DFT results

Crystal  Symmetry  Case  Method  Result
TiRu₂Ge(110) surface  No. 225  10.6 Å thin film  r2SCAN meta-GGA  mean distance to the nearest neighbour 2.559 Å; distance between the film's outermost nuclei 8.738 Å; shortest distance between two atoms 2.488 Å
TaB  Cmcm  (100) surface, 9.8 Å film  r2SCAN meta-GGA  mean distance to the nearest neighbour 2.089 Å; distance between the film's outermost nuclei 8.023 Å; shortest distance between two atoms 1.790 Å
Hf₄AuS₈(001) surface  No. 216  10.4 Å thin film  DFT (PBEsol)  mean distance to the nearest neighbour 2.405 Å; distance between the film's outermost nuclei 8.538 Å; shortest distance between two atoms 2.241 Å
NbRh(100) surface  No. 51  6.8 Å thin film  r2SCAN meta-GGA  mean distance to the nearest neighbour 2.680 Å; distance between the film's outermost nuclei 4.434 Å; shortest distance between two atoms 2.666 Å
TiPdSi(001) surface  No. 62  14.7 Å thin film  r2SCAN meta-GGA  mean distance to the nearest neighbour 2.478 Å; distance between the film's outermost nuclei 13.27 Å; shortest distance between two atoms 2.395 Å
In4AlN5  I-4m2  (100) surface, 5.1 Å film  HSE06 hybrid DFT  mean distance to the nearest neighbour 2.015 Å; distance between the film's outermost nuclei 3.603 Å; shortest distance between two atoms 1.851 Å
Pt2PdGe4  R-3m  (11-20) surface, 4.0 Å film  r2SCAN meta-GGA  mean distance to the nearest neighbour 2.446 Å; distance between the film's outermost nuclei 2.565 Å; shortest distance between two atoms 2.440 Å
Ag3Te  P63/mmc  (10-10) surface, 10.7 Å film  r2SCAN meta-GGA  mean distance to the nearest neighbour 2.836 Å; distance between the film's outermost nuclei 9.204 Å; shortest distance between two atoms 2.786 Å
Ti₆Ni₂N(100) surface  No. 12  15.1 Å thin film  r2SCAN meta-GGA  mean distance to the nearest neighbour 2.225 Å; distance between the film's outermost nuclei 15.34 Å; shortest distance between two atoms 2.041 Å
TiSn₂TaS₈  No. 10  2D sheet, 3-layer-thick film  r2SCAN+D3(BJ)  mean distance to the nearest neighbour 2.469 Å; height between the outermost atoms 14.62 Å; mean spacing of the layers 5.819 Å
Al₂B₂N₃As(010) surface  No. 8  5.3 Å thin film  r2SCAN meta-GGA  mean distance to the nearest neighbour 1.561 Å; distance between the film's outermost nuclei 8.877 Å; shortest distance between two atoms 1.301 Å
Bi₂Te₃  No. 160  2D sheet, 1 monolayer  HSE06+D3  mean distance to the nearest neighbour 3.082 Å; height between the outermost atoms 7.569 Å; lattice constant a 4.354 Å
Cu₂HfS₃(100) surface  No. 11  12.1 Å thin film  HSE06 hybrid DFT  mean distance to the nearest neighbour 2.301 Å; distance between the film's outermost nuclei 9.981 Å; shortest distance between two atoms 2.226 Å
RbSbTe₂(112̄0) surface  No. 160  4.4 Å thin film  DFT (PBEsol)  mean distance to the nearest neighbour 2.966 Å; distance between the film's outermost nuclei 2.762 Å; shortest distance between two atoms 2.761 Å
ZrTiO₄(100) surface  No. 113  9.4 Å thin film  DFT (PBEsol)  mean distance to the nearest neighbour 1.892 Å; distance between the film's outermost nuclei 9.130 Å; shortest distance between two atoms 1.813 Å
Al₄N₂PAs(112̄0) surface  No. 156  5.3 Å thin film  r2SCAN meta-GGA  mean distance to the nearest neighbour 2.023 Å; distance between the film's outermost nuclei 4.643 Å; shortest distance between two atoms 1.786 Å
AuAg₄Sn  -  (010) thin film, slab thickness of about 9 Å, indexed in the ordered cell, Sn atoms nearest the surface replaced with In  DFT (PBEsol)  mean distance to the nearest neighbour 2.778 Å; height between the outermost atoms 7.743 Å; distance from a replaced site to the nearest atom of the rest of the film 2.848 Å
Ca5Ag4Zn  P4/mmm  (110) surface, 5.2 Å film  r2SCAN meta-GGA  mean distance to the nearest neighbour 2.990 Å; distance between the film's outermost nuclei 2.921 Å; shortest distance between two atoms 2.977 Å
BiSF  No. 62  2D sheet, 2-layer-thick film  rVV10  mean distance to the nearest neighbour 2.510 Å; height between the outermost atoms 7.532 Å; mean spacing of the layers 4.413 Å
Cu₇Al₃(110) surface  No. 12  10.7 Å thin film  DFT (PBEsol)  mean distance to the nearest neighbour 2.480 Å; distance between the film's outermost nuclei 9.616 Å; shortest distance between two atoms 2.426 Å
NbRu₂Al(110) surface  No. 123  8.7 Å thin film  r2SCAN meta-GGA  mean distance to the nearest neighbour 2.592 Å; distance between the film's outermost nuclei 6.736 Å; shortest distance between two atoms 2.531 Å
Mg₂Rh(010) surface  No. 63  13.6 Å thin film  r2SCAN meta-GGA  mean distance to the nearest neighbour 2.697 Å; distance between the film's outermost nuclei 12.03 Å; shortest distance between two atoms 2.608 Å
AgCuGeSe3  Cc  (010) surface, 18.1 Å film  r2SCAN meta-GGA  mean distance to the nearest neighbour 2.403 Å; distance between the film's outermost nuclei 17.01 Å; shortest distance between two atoms 2.314 Å
Ag₂Cu₇(001) surface  No. 71  12.5 Å thin film  r2SCAN meta-GGA  mean distance to the nearest neighbour 2.530 Å; distance between the film's outermost nuclei 10.80 Å; shortest distance between two atoms 2.492 Å